Calculated properties

RhAu8 [I4/mmm, tetragonal]; DFT (PBEsol); DOS within ~0.4 eV of EF: 0.559 states/eV per atom